Compound; Case; Method; Remark; Result
O-site C with added H close to the a-Al2O3/a-InGa3Zn2O8 interface; a-InGa3Zn2O8 side of interface 1, d = 5.9 Å; HSE06; "one site in one model; one charge is only metastable; the glass itself may hold the carrier; the passivant doesn't stay bonded at the defect; includes a wider rearrangement of the stack; an unsure charge correction; this method missed its lab check"; transition level above valence band of amorphous InGa3Zn2O8 (+5/+1) 3.15 eV
extra O atom at an interstitial site near the amorphous HfO2/amorphous InGa3Zn2O8 interface; in a-HfO2 0.1 Å from interface 2, nearest neighbours 1 Hf + 2 O when q = +2, 2 Hf + 1 In when q = -2; TASK; "one site in one model; a metastable level in HSE06; the same calculation in HSE06 missed its lab check"; transition level above valence band of amorphous InGa3Zn2O8 (0/-1) 1.10 eV